PBEsol ΔSCF on r²SCAN geometries gives Hf-site Y neighboring Hf-site Sc in ZrHfO$_{4}$ (Pc) (polar orthorhombic phase, Hf and Zr in alternate (001) planes, charge 0, atom: Sc with 7 O at 2.09 to 2.44 Å, part of the defect) (remark: such values missed their lab check, which had only other elements) a Sc 2p BE shift referenced to the scandium-on-hafnium defect with charge -1 of 0.09 eV.

optB86b-vdW on r²SCAN geometries predicts that Ag impurity in V$_{2}$N (P-31m) (element-rich limits at μ$_{i}$ = μ$_{i}$(pure element) or where a vacancy formation energy reaches zero, other compounds neglected) (remark: not checked against measurements) has an activation energy for interstitial diffusion at equilibrium under V-rich conditions, referenced to the most stable site of 4.02 eV and an activation energy for interstitial diffusion at equilibrium under N-rich conditions, referenced to the most stable site of 5.66 eV.

DFT (PBEsol) predicts that one Co adatom on strained Ti(0001) (ε$_{xx}$ = ε$_{yy}$ = +1.5%) (remark: the same calculation in r2SCAN+rVV10 missed its lab check on metal adatoms; the adatom is metastable, as it's lower once it enters or rearranges the surface; functionals disagree on its spin) has an energy of adsorption from the free atom (negative for stable adsorption) of -5.749 eV.

ωB97M-V//ωB97X-D3(BJ) predicts that the gas-phase dissociative electron attachment e⁻ + GeF(hmds) → GeF + hmds⁻ (hmds: bis(trimethylsilyl)amido) (remark: not checked against measurements) has a thermodynamic energy threshold E$_{thr}$ at 0 K of 1.43 eV.

r²SCAN+rVV10 gives the band of the Si-H stretch of SiH2 bonded to N and O (the higher in wavenumber of 2 such; one mode per cell) at the reacting site before the step O-SiH2(NEt2)* + H2O → O-SiH2(OH)* + HNEt2 (earlier: SiH2(NEt2)2 binds at O-H and loses NEt2 as HNEt2) on amorphous InGaZnO$_{4}$ surface with 6.9 OH groups per nm² (computational cell 1.2 nm² in area) (remark: one small patch, and a learned potential made the glass) a mean length of the bonds involved in the stretch of 1.485 angstrom and an interatomic force constant along the bond axis, from the Cartesian Hessian of 15.9 eV/Å².

rev-vdW-DF2 predicts that CH$_{3}$CH$_{2}$OH(ads) → CH$_{3}$CH$_{2}$O(ads) + H(ads) on MeCp-covered Ir(111) (1.9 MeCp/nm²) (slab area 1.61 × 10⁻¹⁴ cm² per cell) has an O–H distance in the transition state, breaking bond of 1.43 angstrom, a magnitude of the TS imaginary frequency with the slab atoms held fixed of 919 cm-1, a q$_{Bader}$(ads) at the TS of -0.25 e and a ZPVE correction to the forward barrier height of -0.20 eV.

ωB97M-V/SMD//B3LYP-D4 predicts that the aqueous cleavage of the Ge-O bond of Ge(GeH3)(OH)2-OGeH3 (a cluster model of germanium's native oxide) by H3PO4 (3 further explicit waters, etchant at 1 mol/L, associative path) (remark: this method missed its lab check) has an electronic energy ΔE of the prereaction complex referenced to the free reactants of -61.3 kJ mol⁻¹, an electronic energy ΔE of transition state 1 (hydrogen transfer and Ge–O bond formation) referenced to the free reactants of -20.3 kJ mol⁻¹, an electronic energy of the adduct intermediate relative to the separated reactants of -50.6 kJ mol⁻¹ and an electronic energy of the post-reactive complex measured from the reactants at infinite separation of -57.1 kJ mol⁻¹.

optB88-vdW//rev-vdW-DF2 predicts that the H-transfer step from adsorbed PH$_{2}$ to the Rh(100) surface, PH$_{2}$* → PH* + H* (remark: not checked against measurements) has a reaction energy with each species adsorbed separately of -1.34 eV.